First-principles data

ordered PbS$_{0.25}$Se$_{0.5}$Te$_{0.25}$ [No. 123], (110) surface, 15.4-Å-thick slab; PBEsol (remark: doubtful); surface energy: 0.1 J/m²
ordered Mo$_{0.5}$W$_{0.5}$Ga$_{2}$SbO$_{8}$ [No. 71]; r2SCAN; energy of formation: -2.0 eV per atom
Hf$_{5}$TiN$_{6}$ [No. 10]; HSE06; density of states within about 0.4 eV of the Fermi level: 0.281 states/eV per atom
rhombohedral RbLi2BiCl6 [R-3], lead at the bismuth position (Pb_Bi), 1-in-4 replacement; PET-OMat-S (machine-learned potential); substitution energy: 0.6 eV
Sc$_{2}$Zn$_{3}$Si [No. 69], neutral Si vacancy (VSi), simulation box of 36 atoms; r2SCAN; mean outward shift of the defect site's first shell of neighbours: -0.091 Å; largest shift of a host atom: 0.233 Å
SrCaAg$_{3}$ [No. 63], substitutional Hf on the Ca site (HfCa), on 1 of 6 sublattice sites; r2SCAN; density of states within about 0.4 eV of the Fermi level: 0.487 states/eV per atom
Ta$_{4}$VN$_{5}$ [No. 187], neutral Ta vacancy ($\mathrm{Vac_{Ta}}$) (site 2 of 2), simulation box of 40 atoms; r2SCAN+D3(BJ); density of states within about 0.4 eV of the Fermi level: 0.155 states/eV per atom; spin polarisation near the Fermi level: 9.25 %; net spin moment of the cell: 1.134 μB; largest spin moment on one atom: 0.393 μB
BaPdCuGa [No. 160]; WC; calculated band gap: 0.0 eV
HfRuNiSi2 [I-4m2], neutral Ni-on-Hf antisite, 25-atom cell; PBEsol; density of states within about 0.4 eV of the Fermi level: 0.469 states/eV per atom
LaPt [Fm-3m]; r2SCAN+SOC; volume: 27 Å³ per atom
CaMo$_{2}$O$_{4}$ [No. 63], neutral Ca vacancy (VCa), simulation box of 42 atoms; r2SCAN+D3(BJ); density of states within about 0.4 eV of the Fermi level: 0.272 states/eV per atom
AgZnPO$_{4}$ (silver zinc phosphate) [No. 82], substitutional Sn on the P site (SnP), on 1 of 5 sublattice sites; vdW-DF-C09; net spin moment of the cell: 0.989 μB; largest spin moment on one atom: 0.118 μB
Sr$_{2}$Pd$_{3}$InSn$_{4}$ [No. 115], neutral Sn vacancy (VSn) (site 1 of 3), simulation box of 30 atoms; PBEsol; density of states within about 0.4 eV of the Fermi level: 0.478 states/eV per atom
Cu$_{6}$SnWSe$_{8}$ [No. 119], substitutional Cd on the Cu site (CdCu), on 1 of 12 sublattice sites; HSE06; calculated widest gap near the Fermi level: 0.859 eV; calculated gap between filled and empty levels: 0.000 eV
MnAuAg [No. 107], (100) surface, 5.0-Å-thick slab; r2SCAN (remark: doubtful: it includes the strain energy of another functional's geometry); surface energy: 1.3 J/m²
BaPd$_{6}$Si$_{4}$ [No. 187], substitutional Ga on the Si site (GaSi) (8-fold site), on 1 of 12 sublattice sites; PET-OMat-S (machine-learned potential); substitution energy: -0.2 eV
CsAlTe$_{2}$ [No. 140], (100) surface, 4.5-Å-thick slab; PBEsol; electron affinity: 2.7 eV
SrAuSi [No. 187], substitutional Ga on the Si site (GaSi), on 1 of 8 sublattice sites; r2SCAN; substitution energy: 0.1 eV
MgPd$_{2}$Ga [No. 225]; BEEF-vdW; density of states within about 0.4 eV of the Fermi level: 0.403 states/eV per atom
Sc$_{6}$Sn$_{2}$S [No. 164]; LDA (VWN); density of states within about 0.4 eV of the Fermi level: 1.129 states/eV per atom
FeSi [Pm-3m], (110) surface, 17.4 Å film; HSE06; calculated band gap: 0.0 eV [experiment: bulk FeSi (B20, P213): band gap 0.06 eV (approximate value)]
PdNi$_{2}$Si$_{3}$ [No. 99], substitutional Al on the Si site (AlSi) (site 1 of 6), on 1 of 24 sublattice sites; PBEsol; density of states within about 0.4 eV of the Fermi level: 0.273 states/eV per atom
Pt$_{2}$Cu$_{3}$ [No. 84], (110) surface, 8.2-Å-thick slab; r2SCAN; work function: 4.8 eV
BaAgF$_{5}$ [No. 2], (100) surface, 8.3-Å-thick slab; PBEsol; ionization potential: 6.9 eV
Ag2Cu5 [I4/mmm], (001) surface, 11.9 Å film; r2SCAN; surface energy: 1.0 J/m²
CdHgZn6TeSe7 [Cm]; HSEsol; calculated band gap: 1.3 eV
ScFe$_{4}$Si$_{2}$ [No. 136], (001) surface, 9.3-Å-thick slab; HISS (remark: doubtful: it includes the strain energy of another functional's geometry); surface energy: 1.5 J/m²
Pd$_{20}$Te$_{7}$ [No. 148], substitutional Ag on the Pd site (AgPd) (site 3 of 4), on 1 of 20 sublattice sites; r2SCAN; lattice constant a: 11.96 Å; lattice constant c: 11.26 Å; change in volume per atom: 0.680 %
Co$_{3}$Ni$_{2}$Cu$_{2}$ [No. 160], substitutional Al on the Co site (AlCo) (next to 9 Co and 3 Ni), 16.7% Al doping; PBEsol+DMFT; largest lasting moment of a d shell in the paramagnet: 1.045 μB; largest instantaneous moment of a d shell: 1.680 μB
BaCaPtAl [No. 160]; MS1; density of states within about 0.4 eV of the Fermi level: 0.877 states/eV per atom
Pd8AgTe2 [C2/m], (100) surface, 13.8 Å film; HSE06; density of states within about 0.2 eV of the Fermi level: 0.306 states/eV per atom
AgSn$_{2}$TeSe$_{3}$ [No. 166], neutral Sn-on-Te antisite (SnTe), simulation box of 28 atoms; PBEsol+D3(BJ); density of states within about 0.4 eV of the Fermi level: 0.348 states/eV per atom